## CrV(PO4)2F2 [#2]
r2SCAN+U results
E above hull: 49 meV per atom
calculated density: 3.36 g/cm3